Computed values

We ran LDA on the (110) surface of FePtNi2 (space group Pmmm) (4.1 Å film) and found that its net magnetic moment μ is 1.1 μB per atom.
We ran PBE on tetragonal Li4Fe4P2SbAs (space group I4mm) and found that its net magnetic moment μ is 0.1 μB per atom.
We ran PBEsol on a (110)-oriented cubic Be2MnCo surface (space group Fm-3m) (7.4 Å film) and found that its net magnetic moment μ is 0.9 μB per atom.
We ran PBE on a (111)-oriented cubic triiron silicide surface (space group Pm-3m) (4.1 Å film) and found that its net magnetic moment μ is 1.7 μB per atom.
We ran LDA on O3-potassium chromium disulfide and found that its net magnetic moment μ is 0.8 μB per atom.
We ran PBE on a (10-10)-oriented hcp nickel surface (space group P63/mmc) (12.9 Å film) and found that its net magnetic moment μ is 0.7 μB per atom.
When a (100)-oriented film of TiNbO4 (about 10 Å thick ({110} on the underlying tetragonal axes), with Se for the outermost O) is calculated with revPBE+U, the net magnetic moment μ is 0.1 μB per atom.
When a (001)-oriented monoclinic VNbSe4 surface (space group P21/c) (8.6 Å film) is calculated with PBEsol, the net magnetic moment μ is 0.0 μB per atom.
We ran LDA on tetragonal Mn2ZnAl (space group P4/mmm) and found that its net magnetic moment μ is 1.2 μB per atom.
When a (110)-oriented tetragonal MnZnS2 surface (space group P4/mmm) (4.9 Å film) is calculated with LDA, the net magnetic moment μ is 1.1 μB per atom.
We ran r2SCAN+rVV10 on a two-dimensional structure of rhombohedral chromium(III) bromide (2 layers) and found that its net magnetic moment μ is 0.8 μB per atom.
We ran AM05 on a (100)-oriented monoclinic CsVAs2Te7 surface (space group C2) (10.6 Å film) and found that its net magnetic moment μ is 0.1 μB per atom.